Calculated properties

zirconium pentatelluride, neutral Te vacancy (VTe) (next to 1 Te and 2 Zr) in a sheet, 36-atom host supercell; HSE06@PBE (remark: doubtful: the k-points may have missed a band edge, or a crossing of bands); electron affinity χ 4.41 eV
BiAsN2F2 [C2/c, monoclinic], two-dimensional crystal, 2-layer-thick film; PBE+D3(BJ); electron affinity χ 3.77 eV
niobium monophosphide [I4_1md, tetragonal], (110) facet, 8.2 Å thick film; r²SCAN; electron affinity χ 3.89 eV
Ga2AlAsSb2 [P3m1, trigonal], (11-20) facet, 6.5 Å thick film; vdW-DF-cx; electron affinity χ 4.75 eV